First-principles data

Formula  Symmetry  System  Functional  Remark  Result
Zn3PdAg  No. 15  -  BLYP  -  electronic density of states near the Fermi level (within about 0.2 eV) 0.283 states/eV per atom
Y3NbRu4  P4/mmm  -  LAK  doubtful  electronic density of states near the Fermi level (within about 0.2 eV) 0.398 states/eV per atom
NiAuSn  I4/mmm  +0.75% uniaxial strain along [100]  r2SCAN meta-GGA  -  electronic density of states near the Fermi level (within about 0.2 eV) 0.643 states/eV per atom; strain energy 0.335 meV atom⁻¹; axial stress under uniaxial loading (tensile positive) 0.757 GPa
MgZrIrNi  No. 216  -  DFT (PBEsol)  -  electronic density of states near the Fermi level (within about 0.2 eV) 0.598 states/eV per atom; average v_F 4.898 10⁵ m/s
HfIr3  Pm-3m  -  DFT-LDA  -  electronic density of states near the Fermi level (within about 0.2 eV) 0.672 states/eV per atom; average v_F 5.226 10⁵ m/s
Mn2FeIn  No. 216  -  DFT-LDA  not the ground state  electronic density of states near the Fermi level (within about 0.2 eV) 1.446 states/eV per atom; average v_F 1.727 10⁵ m/s; spin polarization near the Fermi level -36.83 %; highest spin magnetic moment among all atomic sites 3.130 μ_B
Sb3GaN2As2  No. 35  on the lattice of In3GaN2As2  r2SCAN meta-GGA  -  electronic density of states near the Fermi level (within about 0.2 eV) 0.281 states/eV per atom
Cu3Au-type NbIr3  -  at 2 GPa  DFT (PBEsol)  -  electronic density of states near the Fermi level (within about 0.2 eV) 0.390 states/eV per atom; average v_F 6.113 10⁵ m/s
NiIr2  No. 164  -  r2SCAN+rVV10  -  electronic density of states near the Fermi level (within about 0.2 eV) 1.083 states/eV per atom; average v_F 4.480 10⁵ m/s; spin polarization near the Fermi level -23.20 %; highest spin magnetic moment among all atomic sites 0.529 μ_B
Ni3Al2Bi  No. 187  -  r2SCAN meta-GGA  -  electronic density of states near the Fermi level (within about 0.2 eV) 0.403 states/eV per atom
TaNb2Au3  No. 123  -  DFT (PBEsol)  -  electronic density of states near the Fermi level (within about 0.2 eV) 0.801 states/eV per atom; polycrystalline shear modulus in the Voigt-Reuss-Hill approximation 75.99 GPa; VRH-averaged elastic modulus E 203.1 GPa; elastic stiffness constant C11 294.0 GPa; elastic stiffness constant C12 130.2 GPa; elastic stiffness constant C13 183.0 GPa
BaSr3SiGe3  No. 25  -  MS-PBEl  -  electronic density of states near the Fermi level (within about 0.2 eV) 0.288 states/eV per atom
Ta2NiIrPt2Zn2  No. 21  +1.6% biaxial strain in the (001) plane, other dimensions held  r2SCAN+rVV10  -  electronic density of states near the Fermi level (within about 0.2 eV) 0.596 states/eV per atom; strain energy 12.83 meV atom⁻¹; half-trace of the in-plane stress tensor (compression negative) 8.486 GPa
TaCu2In  Fm-3m  +1% biaxial strain in the (110) plane  DFT (PBEsol)  -  electronic density of states near the Fermi level (within about 0.2 eV) 0.491 states/eV per atom; average v_F 3.527 10⁵ m/s; strain energy 2.121 meV atom⁻¹; half-trace of the in-plane stress tensor (compression negative) 2.295 GPa
Zn2As  P4/nmm  -  rMS-RPBEl  -  electronic density of states near the Fermi level (within about 0.2 eV) 0.320 states/eV per atom
PtNO2F6  Cmmm  at 3 GPa  r2SCAN meta-GGA  -  electronic density of states near the Fermi level (within about 0.2 eV) 0.523 states/eV per atom; spin polarization near the Fermi level -93.70 %; highest spin magnetic moment among all atomic sites 0.412 μ_B